{"formula": "MgBi2Te4", "sg": "R-3m", "case": "sheet, 1 layer", "xc": "DFT-LDA", "computed VBM–CBM gap [eV]": 1.01}
{"formula": "Mg2CdSc6In3", "sg": "C2/m", "xc": "BEEF-vdW", "computed VBM–CBM gap [eV]": 0.00}
{"formula": "Ba2MgS2Br2", "sg": "Fmmm", "xc": "TASK", "computed VBM–CBM gap [eV]": 4.00}
{"formula": "NbRhPt3", "sg": "Cmcm", "case": "(001) surface, 7.7 Å thick layer", "xc": "r2SCAN-L", "computed VBM–CBM gap [eV]": 0.00}